compound	symmetry	case	functional	result
cassiterite (SnO2)	-	K-on-Sn substitution	DD-RSH-CAM	distance between K and its nearest neighbor O in the 0 charge state 2.25 Å; K off-site displacement, q = 0 0.34 Å
ZrSiO4	I4_1/amd	K-on-Si substitution	r²SCAN	distance between K and its nearest neighbor O in the -1 charge state 2.28 Å; K off-site displacement, q = -1 0.96 Å; distance between K and its nearest neighbor O in the -2 charge state 2.19 Å; K off-site displacement, q = -2 1.02 Å; distance between K and its nearest neighbor O in the -3 charge state 2.20 Å; K off-site displacement, q = -3 1.07 Å